Calculations on the Rb2Ni(SeO4)2·6H2O (100) surface (space group P2_1/c, No. 14) (O-terminated, with O and RbH3 beneath, from the bulk band edges) with hybrid DFT (HSE06) yield an E_vac − E_CBM of 2.14 eV.
Calculations on the (210) surface of antiperovskite Ca3SnO (space group Pm-3m) (ending in Ca2O over CaSn, from the bulk band edges) with DFT (r2SCAN) yield an E_vac − E_CBM of 2.29 eV.
With hybrid DFT (HSE06), we obtain for the Ca3Ga3SbSi2O14 (10-10) surface (space group P321, No. 150) (O-terminated, with Ca beneath, from the bulk band edges) an E_vac − E_CBM of 3.41 eV.
Calculations on the La4Zr3O12 (031) surface (space group P-1, No. 2) (La4Zr3O12-terminated, with La4Zr3O12 beneath, from the bulk band edges) with DFT (r2SCAN) yield an E_vac − E_CBM of 0.93 eV.
With hybrid DFT (HSE06), we obtain for the (001) surface of α-cristobalite SiO2 (space group P41212) (ending in O over Si, from the bulk band edges) an E_vac − E_CBM of 3.60 eV. When SiO2 (amorphous) is measured, the electron affinity is 0.9 eV (300 K, approximate).
With hybrid DFT (HSE06), we obtain for the Sb2Te2S (0001) surface (space group R-3m, No. 166) (Te-terminated, with Sb beneath, from the bulk band edges) an E_vac − E_CBM of 4.32 eV.
Calculations on the cubic perovskite CsHgF3 (210) surface (terminated by a half layer of CsF, with HgF2 beneath, from the bulk band edges) with DFT (r2SCAN) yield an E_vac − E_CBM of 4.39 eV.
Calculations on the K3YV2O8 (0001) surface (space group P-3m1, No. 164) (terminated by a half layer of K, with O beneath, from the bulk band edges) with hybrid DFT (HSE06) yield an E_vac − E_CBM of 2.14 eV.
Calculations on the BaIn2Se4 (010) surface (space group Fddd, No. 70) (Se-terminated, with 2 Ba beneath, from the bulk band edges) with hybrid DFT (HSE06) yield an E_vac − E_CBM of 2.72 eV.
Calculations on the BiTiSbO6 (10-12) surface (space group P-31c, No. 163) (terminated by 2 O, with 2 O and TiSb beneath, from the bulk band edges) with DFT (r2SCAN) yield an E_vac − E_CBM of 4.59 eV.
With DFT (r2SCAN), we obtain for the (0001) surface of Ba2MgB6O12 (space group R-3) (ending in Ba over B3O6, from the bulk band edges) an E_vac − E_CBM of -0.55 eV.
With hybrid DFT (HSE06), we obtain for a (10-11) slab of antarcticite (CaCl2·6H2O) (H-terminated, with HO (out of HO2), H, H, O and H beneath, from the bulk band edges) an E_vac − E_CBM of 1.00 eV.